First-principles data

| Formula | Space group | Method | Remark | Calculated energy band gap [eV] |
|---|---|---|---|---|
| monoclinic LiIn(SeO₄)₂ | C2/m, monoclinic | HSE06 | - | 4.42 |
| orthorhombic Y₂PoSe₂ | Immm, orthorhombic | r2SCAN+rVV10 | - | 1.64 |
| C5H10Cl2O2 | Cc | HSE06 | - | 7.15 |
| bastnäsite (cerium fluorocarbonate) | - | r2SCAN+U | - | 1.93 |
| monoclinic BaBe₂(BO₃)₂ | C2/c, monoclinic | HSE06 | - | 7.44 |
| InNpBr4 | C2/c | r2SCAN+U | - | 2.70 |
| monoclinic NaIBr₄ | C2/c, monoclinic | HSE06 | - | 2.73 |
| double perovskite Sr₂NdSbO₆ | - | HSE06 | 4f levels left out | 5.55 |
| triclinic C₁₁H₇Br₂N₅O₆ | P1̄, triclinic | HSE06 | - | 2.29 |
| hexagonal Ca₃As₂P | P6̄2m, hexagonal | HSE06 | - | 0.47 |
| triclinic C₁₀H₈ClN₃O₄ | P1̄, triclinic | HSE06 | - | 2.62 |
| monoclinic C₇H₅ClN₂O₃ | P2₁/c, monoclinic | HSE06 | - | 3.55 |